When Sc5N4P (C2/m, No. 12) ([010] axis strained by -1.5%, remaining dimensions unchanged) is calculated with PBE, the computed energy band gap is 0.0 eV.
When a sheet of PbPS3 (+4% biaxial strain in its plane) is calculated with LDA, the computed energy band gap is 1.4 eV.